aluminum nitride AlN, B<sub>Al</sub>-Si<sub>Al</sub>, charge 0, spin 1/2, about C1 symmetry, nucleus: Al with 4 N at 1.89 to 1.94 Å, 3.09 Å from the atom with the most spin by r2SCAN on HSE06 geometries → e²qQ/h of ²⁷Al -2.46 MHz, spin density integrated over the atom's Voronoi cell 0.017 electrons
α-Al<sub>2</sub>O<sub>3</sub> (space group R-3c), C<sub>O</sub>-Y<sub>Al</sub>, charge +1, spin 1/2, about C1 symmetry, nucleus: Al with 6 O at 1.84 to 1.97 Å, 2.88 Å from the atom with the most spin by r2SCAN on HSE06 geometries (remark: a lower, rearranged state exists) → e²qQ/h of ²⁷Al 4.14 MHz, spin density integrated over the atom's Voronoi cell 0.006 electrons